formula & system & theory & remark & result \\
\hline
non-crystalline Sc2O3 & one Ar atom, at one cell's bottleneck, centred 1.19 Å from the nearest atom of the undisturbed glass, closest contact Ar to Sc 2.52 Å & transition-state theory on r2SCAN+rVV10 & not checked against measurements; a learned potential made the glass; bonds of the glass change; what the saddle joins is unconfirmed; a lower path may be missing; the top is approximate, as no saddle converged; uncertain by an order of magnitude or more; a real film may be far more permeable & log10 permeability coefficient (mol m⁻¹ s⁻¹ Pa⁻¹) for that cell at 25 °C, dilute gas -100.2; log10 permeability coefficient (mol m⁻¹ s⁻¹ Pa⁻¹) for that cell at 200 °C, dilute gas -68.4; log10 permeability coefficient (mol m⁻¹ s⁻¹ Pa⁻¹) for that cell at 400 °C, dilute gas -52.4 \\
amorphous MgAl2O4 & one Kr atom, at one cell's bottleneck, in a ring of 5 Al and 5 O atoms, centred 1.59 Å from the nearest atom of the undisturbed glass, closest contact Kr to O 2.54 Å & transition-state theory on r2SCAN+rVV10 & not checked against measurements; a learned potential made the glass; bonds of the glass change; a lower path may be missing; the top is approximate, as no saddle converged; uncertain by an order of magnitude or more; a real film may be far more permeable & log10 permeability coefficient (mol m⁻¹ s⁻¹ Pa⁻¹) for that cell at 25 °C, dilute gas -103.3; log10 permeability coefficient (mol m⁻¹ s⁻¹ Pa⁻¹) for that cell at 200 °C, dilute gas -70.5; log10 permeability coefficient (mol m⁻¹ s⁻¹ Pa⁻¹) for that cell at 400 °C, dilute gas -53.9 \\
amorphous SiOₓ with x = 1.5 (modelled as Si44O66) & one HF molecule, at one cell's bottleneck, in a ring of 7 Si and 5 O atoms, centred 2.16 Å from the nearest atom of the undisturbed glass, closest contact H to O 1.61 Å & transition-state theory on r2SCAN+rVV10 & not checked against measurements; the glass is a bond-switching model; uncertain by an order of magnitude or more; a real film may be far more permeable & log10 permeability coefficient (mol m⁻¹ s⁻¹ Pa⁻¹) for that cell at 200 °C, dilute gas -15.7; log10 permeability coefficient (mol m⁻¹ s⁻¹ Pa⁻¹) for that cell at 400 °C, dilute gas -15.6; log10 permeability coefficient (mol m⁻¹ s⁻¹ Pa⁻¹) for that cell at 900 °C, dilute gas -15.3 \\
amorphous SiBCN with 8 at.% H (Si28B24N54C8H10 model) & one NO molecule & transition-state theory on r2SCAN+rVV10 & not checked against measurements; the glass is a bond-switching model; the search can miss sites where the gas takes an electron or reacts; for the intact gas, which may also react with the glass; may be too low, as a cell with no path isn't counted; uncertain by an order of magnitude or more; a real film may be far more permeable; in some cells what the saddle joins is unconfirmed, or the barrier is only a lower bound for its path, or the top is approximate, as no saddle converged & 4-cell median of log₁₀ permeability at 200 °C in the dilute limit, with permeability in mol·m/(m²·s·Pa) -23.8; 4-cell median of log₁₀ permeability at 400 °C in the dilute limit, with permeability in mol·m/(m²·s·Pa) -21.3 \\
SiOₓ glass (x = 1.75, simulated as Si40O70) & one HF molecule, at one cell's bottleneck, in a ring of 8 Si and 7 O atoms, centred 2.48 Å from the nearest atom of the undisturbed glass, closest contact H to O 1.66 Å & transition-state theory on r2SCAN+rVV10 & not checked against measurements; the glass is a bond-switching model; may hold only below about 10^3 Pa; uncertain by an order of magnitude or more; a real film may be far more permeable & log10 permeability coefficient (mol m⁻¹ s⁻¹ Pa⁻¹) for that cell at 25 °C, dilute gas -12.4 \\
non-crystalline As2Se3 & one NH3 molecule & transition-state theory on r2SCAN+rVV10 & not checked against measurements; a learned potential made the glass; may hold only below about 10^4 Pa; uncertain by an order of magnitude or more; a real film may be far more permeable; in some cells one of the path's saddles is unconfirmed, so the barrier may be too low, or a lower path may be missing & 5-cell median of log₁₀ permeability at 25 °C in the dilute limit, with permeability in mol·m/(m²·s·Pa) -22.7 \\
bond-switching model of amorphous SiO2 at normal density & one HF molecule & transition-state theory on r2SCAN on r2SCAN+rVV10 geometries & not checked against measurements; the glass is a bond-switching model; uncertain by an order of magnitude or more; a real film may be far more permeable & 5-cell median of log₁₀ permeability at 200 °C in the dilute limit, with permeability in mol·m/(m²·s·Pa) -16.3; 5-cell median of log₁₀ permeability at 400 °C in the dilute limit, with permeability in mol·m/(m²·s·Pa) -15.9; 5-cell median of log₁₀ permeability at 900 °C in the dilute limit, with permeability in mol·m/(m²·s·Pa) -15.4 \\
non-crystalline ZnSnO3 & one H2O molecule & transition-state theory on r2SCAN+rVV10 & not checked against measurements; a learned potential made the glass; may hold only below about 10^5 Pa; for the intact gas, which may also react with the glass; may be too low, as a cell with no path isn't counted; uncertain by an order of magnitude or more; a real film may be far more permeable & log10(P / mol m⁻¹ s⁻¹ Pa⁻¹) at 25 °C, infinite dilution, median of one cell -59.9 \\